{"formula": "HfZrO4", "sg": "Pc", "case": "Mg on Hf's site next to a vacancy of O, polar orthorhombic phase, Hf and Zr in alternate (001) planes, charge +1, spin 1/2, on the O site with 2 Hf and 1 Zr at a mean 2.11 Å, about C1 symmetry, nucleus: O with 1 Mg at 2.06 Å, 2 Zr at 2.10 to 2.23 Å and 1 Hf at 2.21 Å, 2.84 Å from the atom with the most spin", "xc": "PBEsol on HSE06 geometries", "remark": "this charge is never the stable one", "isotropic ¹⁷O hyperfine coupling a [MHz]": -2.72, "axial ¹⁷O hyperfine coupling b (A∥ = a + 2b) [MHz]": -5.43, "quadrupole coupling eQVzz/h of ¹⁷O [MHz]": 1.04, "net spin on the atom (in its Voronoi cell) [electrons]": 0.033}
{"formula": "monoclinic ZrO2", "case": "pair made of a substitutional silicon impurity at the zirconium site and a substitutional magnesium impurity at the zirconium site (Si(Zr)–Mg(Zr)), charge -1, spin 1/2, about C1 symmetry, nucleus: O with 2 Zr at 2.09 to 2.15 Å, with the most spin", "xc": "DD-PBE0 on HSE06 geometries", "remark": "this charge is never the stable one", "isotropic ¹⁷O hyperfine coupling a [MHz]": -43.5, "axial ¹⁷O hyperfine coupling b (A∥ = a + 2b) [MHz]": -125, "quadrupole coupling eQVzz/h of ¹⁷O [MHz]": -14.2, "net spin on the atom (in its Voronoi cell) [electrons]": 0.840}
{"formula": "monoclinic HfO2", "sg": "P21/c", "case": "S on O's site next to Si on Hf's site, charge +1, spin 1/2, on the O site with 4 Hf at a mean 2.20 Å, about C1 symmetry, nucleus: O with 3 Hf at 2.03 to 2.15 Å, 3.14 Å from the atom with the most spin", "xc": "PBEsol on HSE06 geometries", "remark": "this charge is never the stable one", "isotropic ¹⁷O hyperfine coupling a [MHz]": -4.48, "axial ¹⁷O hyperfine coupling b (A∥ = a + 2b) [MHz]": -4.34, "quadrupole coupling eQVzz/h of ¹⁷O [MHz]": -0.57, "net spin on the atom (in its Voronoi cell) [electrons]": 0.032}
{"formula": "α-Al2O3", "sg": "R-3c", "case": "pair made of a substitutional zinc impurity at the aluminum site and a substitutional fluorine impurity at the oxygen site (Zn(Al)–F(O)), charge -1, spin 1/2, about C1 symmetry, nucleus: O with 3 Al at 1.81 to 1.90 Å and 1 Zn at 1.93 Å, 1.93 Å from the atom with the most spin", "xc": "HSE", "remark": "this charge is never the stable one", "isotropic ¹⁷O hyperfine coupling a [MHz]": -68.4, "axial ¹⁷O hyperfine coupling b (A∥ = a + 2b) [MHz]": -6.35, "quadrupole coupling eQVzz/h of ¹⁷O [MHz]": 1.91, "field-gradient asymmetry η": 0.65, "net spin on the atom (in its Voronoi cell) [electrons]": 0.045, "net s spin on the atom (in its PAW sphere) [electrons]": 0.007}
{"formula": "monoclinic Ga2O3", "case": "pair made of a substitutional magnesium impurity at the gallium site and a substitutional iron impurity at the gallium site (Mg(Ga)–Fe(Ga)), charge -1, spin 5/2, on the Ga site with 6 O at a mean 2.00 Å and the Ga site with 6 O at a mean 2.00 Å, about C1 symmetry, nucleus: O with 2 Ga at 1.83 to 1.93 Å and 1 Fe at 1.99 Å, 1.99 Å from the atom with the most spin", "xc": "r2SCAN on HSE06 geometries", "remark": "in a test radical the isotropic part was over 25% off the all-electron value", "isotropic ¹⁷O hyperfine coupling a [MHz]": -15.1, "axial ¹⁷O hyperfine coupling b (A∥ = a + 2b) [MHz]": -2.51}
{"formula": "α-quartz GeO2", "sg": "P3121", "case": "Al on Ge's site next to interstitial H, charge +1, spin 1/2, about C1 symmetry, nucleus: O with 1 Al at 1.69 Å and 1 Ge at 1.73 Å, 2.8 Å from the atom with the most spin", "xc": "r2SCAN on HSE06 geometries", "remark": "HSE06, which gave the structure, may spread the hole too far; in a test radical the isotropic part was over 25% off the all-electron value", "isotropic ¹⁷O hyperfine coupling a [MHz]": -7.93, "axial ¹⁷O hyperfine coupling b (A∥ = a + 2b) [MHz]": -13.7}
{"formula": "wurtzite ZnO", "case": "substitutional ruthenium impurity at the zinc site (Ru(Zn)), charge 0, spin 2, about Cs symmetry, nucleus: O with 4 Zn at 1.98 to 1.99 Å, 3.11 Å from the atom with the most spin", "xc": "HSE", "isotropic ¹⁷O hyperfine coupling a [MHz]": -4.49, "axial ¹⁷O hyperfine coupling b (A∥ = a + 2b) [MHz]": -0.82, "quadrupole coupling eQVzz/h of ¹⁷O [MHz]": -0.21, "field-gradient asymmetry η": 0.79, "net spin on the atom (in its Voronoi cell) [electrons]": 0.021, "net s spin on the atom (in its PAW sphere) [electrons]": 0.002}
{"formula": "α-quartz SiO2", "sg": "P3221", "case": "pair made of a copper interstitial and a substitutional gallium impurity at the silicon site (Cu(i)–Ga(Si)), charge -1, spin 1/2, about C1 symmetry, nucleus: O with 2 Si at 1.60 to 1.64 Å, 3.24 Å from the atom with the most spin", "xc": "r2SCAN on HSE06 geometries", "remark": "this charge is never the stable one; in a test radical the isotropic part was over 25% off the all-electron value", "isotropic ¹⁷O hyperfine coupling a [MHz]": -25.9, "axial ¹⁷O hyperfine coupling b (A∥ = a + 2b) [MHz]": -5.14}
{"formula": "MgO", "sg": "Fm-3m", "case": "N on O's site next to interstitial H, charge +1, spin 1/2, about Cs symmetry, nucleus: O with 6 Mg at 2.10 to 2.12 Å, 2.96 Å from the atom with the most spin, mean of 2 alike", "xc": "HSE", "isotropic ¹⁷O hyperfine coupling a [MHz]": -0.72, "axial ¹⁷O hyperfine coupling b (A∥ = a + 2b) [MHz]": -2.21, "quadrupole coupling eQVzz/h of ¹⁷O [MHz]": 0.30, "field-gradient asymmetry η": 0.65, "net spin on the atom (in its Voronoi cell) [electrons]": 0.011, "net p spin on the atom (in its PAW sphere) [electrons]": 0.009}
{"formula": "HfSiO4", "sg": "I41/amd", "case": "vanadium (V, which isn't a vacancy) on Hf's site, charge -2, spin 3/2, about C2v symmetry, nucleus: O with 1 Si at 1.60 Å, 1 V at 2.12 Å and 1 Hf at 2.16 Å, 2.12 Å from the atom with the most spin, mean of 2 alike", "xc": "r2SCAN on HSE06 geometries", "remark": "in a test radical the isotropic part was over 25% off the all-electron value", "isotropic ¹⁷O hyperfine coupling a [MHz]": 2.41, "axial ¹⁷O hyperfine coupling b (A∥ = a + 2b) [MHz]": 0.20}
{"formula": "zircon (ZrSiO4)", "case": "pair made of a hydrogen interstitial and a substitutional phosphorus impurity at the silicon site (H(i)–P(Si)), charge -1, spin 1/2, about C1 symmetry, nucleus: O with 1 Si at 1.61 Å and 2 Zr at 2.20 to 2.22 Å, 2.22 Å from the atom with the most spin", "xc": "HSE", "remark": "this charge is never the stable one", "isotropic ¹⁷O hyperfine coupling a [MHz]": 5.86, "axial ¹⁷O hyperfine coupling b (A∥ = a + 2b) [MHz]": -1.49, "net spin on the atom (in its Voronoi cell) [electrons]": 0.035, "net s spin on the atom (in its PAW sphere) [electrons]": -0.001}